Computed values

Q: What does MACE-MPA-0+D3(BJ) (machine-learned potential) give for orthorhombic CsRbPt3S4 (cesium rubidium platinum sulfide) in Cmcm?
A: The aggregate shear-wave velocity V_S is 1.255 km/s and the Debye temperature from elastic constants is 145.6 K.

Q: What does PBEsol give for orthorhombic GaAuPAs in Pmm2?
A: The aggregate shear-wave velocity V_S is 1.747 km/s and the Debye temperature from elastic constants is 211.0 K.

Q: What does LDA give for Al3PAs2 in Imm2 (on the lattice of Ga3PAs2)?
A: The aggregate shear-wave velocity V_S is 3.641 km/s and the Debye temperature from elastic constants is 434.8 K.

Task: estimate the PET-MAD-S 1.6 (machine-learned potential) result for trigonal CsRbZrF6 (cesium rubidium zirconium fluoride) in P-3m1 (P-3m1 configuration, 100% heteroatomic pairs).
Answer: aggregate shear-wave velocity V_S 1.778 km/s and Debye temperature from elastic constants 223.6 K

Task: estimate the PET-MAD-S 1.6 (machine-learned potential) result for 3C-gallium phosphide.
Answer: aggregate shear-wave velocity V_S 3.467 km/s and Debye temperature from elastic constants 420.0 K
Measurements on GaP (F-43m) find a transverse speed of sound of 3.75 km/s and a Debye temperature of 456 K (zincblende).

Task: estimate the PBEsol result for SnGeTiSiO8 in Imm2.
Answer: aggregate shear-wave velocity V_S 4.694 km/s and Debye temperature from elastic constants 724.3 K

Q: What does PBE give for tetragonal Ga3P2As in I-4m2?
A: The aggregate shear-wave velocity V_S is 3.286 km/s and the Debye temperature from elastic constants is 387.9 K.

Task: estimate the r2SCAN+D3(BJ)-ATM result for orthorhombic SnSi3O8 in Immm.
Answer: aggregate shear-wave velocity V_S 5.606 km/s and Debye temperature from elastic constants 897.5 K